Computed values

Task: estimate the r2SCAN+rVV10 result for an N atom (bonded to 3 H, and to Hf of the surface; donating an H bond to O) of intact adsorbed NH3 on OH-terminated m-HfO2(001) (7.6 bridging OH nm⁻²) (adsorption density 0.95 nm⁻²).
Answer: minimum N–H bond length 1.01 Å, length of the longest nitrogen–hydrogen bond 1.02 Å, N(adsorbate)-Hf(surface) bond distance 2.37 Å, H···O distance of the donated hydrogen bond 2.23 Å and vertical distance above the highest heavy atom of the adsorbate-free surface 1.0 Å

Task: estimate the r2SCAN+rVV10 result for a surface N atom (bonded to 2 H and 2 Si; donating 2 H bonds to O; 1.3 Å below the adsorbate-free surface's top heavy atom) beside intact adsorbed WF6 on β-Si3N4(0001) (6.0 OH/nm², 6.0 NH/nm²) (adsorption density 0.67 nm⁻²) (remark: the surface is metastable, as it has a lower form; a bond of the surface opens).
Answer: minimum N–H bond length 1.03 Å, length of the longest nitrogen–hydrogen bond 1.04 Å, internuclear distance of the nitrogen-silicon bond 1.83 Å and shortest donated H···O hydrogen-bond length 1.83 Å